Simulation summary

According to DFT (LDA), Y₃Cu₅ (Cmcm) has a bulk elastic modulus of 92 GPa.
At the r²SCAN+rVV10 level, LaTh₂ON₃ (R3̄m) shows a mass per unit volume of 9.25 g/cm³, an energy above the convex hull of competing phases of 10 meV atom⁻¹ and an atomisation energy per atom of 7.19 eV/atom.
According to r²SCAN+rVV10, NbSnB (Cmcm) has a mass per unit volume of 7.72 g/cm³, an energy above the convex hull of competing phases of 207 meV atom⁻¹, an atomisation energy per atom of 5.88 eV/atom and a N(E_F) of 0.45 per eV per atom.
At the r²SCAN+rVV10 level, Cd(OH)F (P2₁2₁2₁) shows a self-trapping energy E_ST of a hole of 0.51 eV and a position of the hole polaron level relative to the valence band edge of 1.34 eV.
According to DFT-r2SCAN, MgCu₄P₂ (R3̄m) has a shear modulus G of 18 GPa and an elastic modulus of 51 GPa.
At the DFT-r2SCAN level, FeAlSi (Fdd2) shows a shear modulus G of 81 GPa and an elastic modulus of 211 GPa.
According to DFT-r2SCAN, MnAl₇Nb₈O₃₁F (Pm) (remark: the magnetic order is undecided) has a total magnetic moment per atom of 0.10 μB/atom.
At the DFT-r2SCAN level, the (110) facet of Mn₃B (P4₂/n) shows a γ_surf of 2.16 J m-2.
According to r²SCAN+rVV10, the (001) facet of LaI₂Cl (Cmcm) has a γ_surf of 0.13 J m-2.
At the r²SCAN+rVV10 level, Cs₂AsP₂ (Fmmm) shows a mean atomic volume of 36.2 Å³/atom.
According to an optimally tuned hybrid (PBE-based), HgCdSi2As4 (I-4) has a tuned short-range Fock exchange fraction α of 24.0 % and a spread of the Wannier function used for tuning of 3.81 Å².
At the DFT-r2SCAN level, a neutral vacant oxygen site in CuPdVO₆ (P4₂nm) (O-rich) shows an E_form of 0.51 eV.
At the DFT-r2SCAN level, ZrTiN2 (P4/mmm) shows a ΔE_f of -1.86 eV/atom.
According to r²SCAN+rVV10, TlSn₃₀TcSe₃₂ (P1) has a mass per unit volume of 6.13 g/cm³, an energy above the convex hull of competing phases of 37 meV atom⁻¹, an atomisation energy per atom of 3.56 eV/atom and a N(E_F) of 0.00 per eV per atom.
At the DFT-r2SCAN level, hydrogen in an interstitial position in Ni₆Pt₅ (P1) shows a binding energy (BE) of one additional H atom of -0.25 eV, a ΔV on adding one H atom of 2.7 Å^3, a net cell magnetic moment change ΔM for one added H atom of -0.63 μ_B and a net magnetic moment reduction caused by one added H atom of 0.63 μ_B.
At the r²SCAN+rVV10 level, the (103) facet of BaAc₂GeSe₂ (Pmmn) shows a γ_surf of 0.62 J m-2.
At the a search for surface states (r²SCAN) level, LuYO₃ (R3̄) shows a calculated part of the energy gap E_g taken up by surface states of 1.10 eV, a calculated energy by which filled surface states extend into the bandgap of 0.33 eV and a calculated extent of unoccupied surface states into the band gap of 0.77 eV.
At the DFT-r2SCAN level, a neutral vacant nitrogen site in Ba₃GaN₃ (C2/m) shows a net moment change per monovacancy (ΔM_vac) of 0.00 μ_B.
At the DFT-r2SCAN level, TcSn₁₅Ge₈Si₇Te (P1) shows a max. atomic moment of 0.57 μ_B, a magnetization of 0.00 T, an abs(P(E_F)) of 0.00 % and an energy gain of the FM state over the most stable alternative spin configuration of -7 meV per magnetic atom.
According to r²SCAN+rVV10, anti-Th3P4-type Gd₄Sb₃ has a total magnetic moment per atom of 4.43 μB/atom.
According to r²SCAN+rVV10, the (102) facet of As₁₅Te₂S₁₆Br₁₅ (P1) (remark: may be polar) has a γ_surf of 0.33 J m-2.
According to DFT-r2SCAN, CaC₂O₄ (Pmna) has a mean atomic volume of 15.6 Å³/atom.
When CuGaSiTe4 (tetragonal) is measured, the density is 5.32 g/cm³ (experimental density). At the r²SCAN+rVV10 level, CuGaSiTe₄ (I4̄) shows a mass per unit volume of 5.52 g/cm³, an energy above the convex hull of competing phases of 3 meV atom⁻¹ and an atomisation energy per atom of 3.36 eV/atom.
At the r²SCAN+rVV10 level, BaCHF2 (P-3) shows a ΔE_f of -2.56 eV/atom.